With DD-RSH-CAM, we obtain for Ta on Al's site in GaAlSb2 (P-4m2) (an ordered alloy) a distance from the Ta atom to its nearest neighbour, Sb (charge +1) of 2.71 Å, a displacement of the Ta atom from the lattice site (charge +1) of 0.04 Å, a distance from the Ta atom to its nearest neighbour, Sb (charge 0) of 2.72 Å and a displacement of the Ta atom from the lattice site (charge 0) of 0.03 Å.